Computed values

compound & case & theory & remark & result \\
\hline
NH$_{2}$ on the 2×1 reconstructed Si(100) surface terminated by one F per dimer atom & coverage 0.85 per nm², intact & rev-vdW-DF2//r²SCAN+rVV10 & not checked against measurements; at best metastable, as a reacted form is lower in r2SCAN+rVV10; a bond of the surface opens & adsorption energy (negative if bound) -2.50 eV \\
NiCp2 adsorbed on amorphous Al2O3 with 7.2 OH per nm² & coverage 0.90 per nm², intact & rev-vdW-DF2//r²SCAN+rVV10 & not checked against measurements; one small patch, and a learned potential made the glass; the surface is metastable, as it has a lower form & adsorption energy (negative if bound) -0.76 eV \\
atomic O adsorbed on fluorinated monoclinic HfO2(-111), with 18.3 F per nm² & coverage 0.76 per nm² & RPA+rSE@PBEsol//r²SCAN+rVV10 & not checked against measurements; the surface is metastable, as it has a lower form; a bond of the surface opens & adsorption energy (negative if bound) -1.61 eV \\
CoCp2 adsorbed on α-cristobalite SiO2(101) with 4.9 Si-CH3 per nm² & coverage 0.61 per nm², intact & rev-vdW-DF2//r²SCAN+rVV10 & not checked against measurements & adsorption energy (negative if bound) -0.45 eV \\
RuO$_{4}$ adsorbed on the Ru(0001) surface precovered with 5.9 × 10^14 O atoms/cm² & 1.02 nm² cell & RPBE//rev-vdW-DF2 & the same calculation in rev-vdW-DF2 missed its lab check on clean surfaces; a bond is so stretched that an adsorbate may be little more than its pieces; an adsorbed state may be short-lived; a ligand has nearly left the adsorbed molecule & adsorption energy (negative if bound) -1.48 eV \\
CH3CH2C(O)CHCHCCH adsorbed on Mo(110) & - & r²SCAN+rVV10//rev-vdW-DF2 & the same calculation in rev-vdW-DF2 missed its lab check & adsorption energy (negative if bound) -6.78 eV; formation energy (against CH4(g), H2O(g) and H2(g)) 4.47 eV \\